| Formula | Symmetry | Method | ρ × λ parallel to the c axis [10⁻¹⁶ Ω m²] |
|---|---|---|---|
| Sc2TiAlN | P4/mmm | r2SCAN | 12.82 |